## GeO2 (P6_422)
MACE-MPA-0+D3(BJ) (machine-learned potential) results
formation energy: -1.75 eV per atom
experiment: GeO2 (phase not stated): formation enthalpy = -580 kJ/mol (298 K)

## KAuS5 (Ibam)
r2SCAN+D3(BJ) results
remark: doubtful: it includes the strain energy of another functional's geometry
formation energy: -0.47 eV per atom

## KZnAs (P6_3/mmc)
r2SCAN meta-GGA results
remark: doubtful: it includes the strain energy of another functional's geometry
formation energy: -0.61 eV per atom

## ordered Ba0.5Sr0.5HfO3 (P4/mmm)
DFT (PBE) results
formation energy: -3.47 eV per atom

## FeMoPBi (P3m1)
DFT (PBE) results
remark: doubtful: it includes the strain energy of another functional's geometry
formation energy: 0.05 eV per atom

## sulvanite Cu3NbTe4
MACE-MPA-0+D3(BJ) (machine-learned potential) results
formation energy: -0.19 eV per atom

## ordered LuIn0.5Ga0.5O3 (P-6m2)
DFT (PBE) results
remark: doubtful: it includes the strain energy of another functional's geometry
formation energy: -2.67 eV per atom

## ordered Hf0.5Zr0.5N (Fdd2)
DFT (PBE) results
remark: doubtful: it includes the strain energy of another functional's geometry
formation energy: -1.83 eV per atom

## InGa2NAs2 (P3m1)
PET-OMat-S (machine-learned potential) results
formation energy: 0.01 eV per atom

## ordered Sn0.5Ge0.5Bi2Se4 (C2/m)
rVV10 results
formation energy: -0.38 eV per atom

## ordered Si0.5Ge0.5O2 (P6_3mc)
SevenNet-0+D3(BJ) (machine-learned potential) results
formation energy: -2.17 eV per atom

## ZrNbTi2Si4 (Pmmm)
DFT (PBEsol) results
formation energy: -0.55 eV per atom

## LuIn2AlO6 (R3)
SevenNet-l3i5 (machine-learned potential) results
formation energy: -2.40 eV per atom

## NbMoSe2Te2 (P2/m)
DFT (PBE) results
formation energy: -0.46 eV per atom

## Sr2HfNbO6 (P4/mmm)
r2SCAN meta-GGA results
formation energy: -3.41 eV per atom

## BeReN2 (P6_3/mmc)
DFT (PBEsol) results
formation energy: -0.21 eV per atom

## W2MoO9 (Cmmm)
DFT (PBE) results
formation energy: -2.11 eV per atom

## Ba3ZrTi2O9 (P4mm)
DFT (PBE) results
remark: doubtful: it includes the strain energy of another functional's geometry
formation energy: -3.13 eV per atom

## HgCd2O3 (Cm)
DFT (PBE) results
formation energy: -0.74 eV per atom

## TiGe (F-43m)
r2SCAN meta-GGA results
formation energy: 0.35 eV per atom

## Mn4Al3B2 (P4/mmm)
DFT (PBE) results
formation energy: -0.30 eV per atom

## Ni2In-type Co2Ge
DFT (PBE) results
remark: doubtful
formation energy: -0.09 eV per atom

## NaBiTi2O6 (P4mm)
PW91 results
remark: doubtful: it relaxed to a cell whose proportions differ from the given one's by over 8%
formation energy: -2.61 eV per atom

## CuFe5Pt2 (Cmmm)
MACE-MPA-0 (machine-learned potential) results
formation energy: -0.07 eV per atom

## Hf2AlC3 (P-3m1)
SevenNet-l3i5 (machine-learned potential) results
formation energy: -0.43 eV per atom

## TiTaC (P3m1)
SevenNet-l3i5 (machine-learned potential) results
formation energy: -0.67 eV per atom

## WO3 (P4/nmm)
DFT-LDA results
formation energy: -2.53 eV per atom
experiment: WO3 (yellow, P21/c): formation enthalpy = -840 kJ/mol (298 K)

## ordered Hf0.25Zr0.75N (Cmmm)
DFT-LDA results
remark: doubtful: it includes the strain energy of another functional's geometry
formation energy: -2.17 eV per atom

## IrCu (P-6m2)
PET-OMat-S (machine-learned potential) results
formation energy: 0.11 eV per atom

## CdSnO2 (P4mm)
PBE+D3(BJ) results
formation energy: -1.01 eV per atom

## MoAl5 (P6_322)
DFT (PBE) results
formation energy: -0.24 eV per atom

## TiTaRuAl (Pmmm)
DFT (PBE) results
remark: doubtful: it relaxed to a cell whose proportions differ from the given one's by over 8%
formation energy: -0.36 eV per atom